First-principles data

| compound | case | functional | remark | segregation energy at the most stable site, relative to a substitutional site in bulk Ir (negative = favorable segregation) [eV] |
|---|---|---|---|---|
| Sc at the fcc Ir Σ5 (210)[001] symmetric tilt GB | 1 solute atom per 0.83 nm² | RPBE | the same calculation in r2SCAN missed its lab check | -0.80 |